When a C vacancy with added 3 H near the interface of nitrided SiO2 on the polar faces of 4H-SiC (interface 1, nitrided SiO2 against the Si face ((0001)) of 4H-SiC, 3.8 Å into the 4H-SiC) is calculated with HSE06 (remark: one site in one model), the total spin magnetization in charge state +3 is 0.00 μ_B.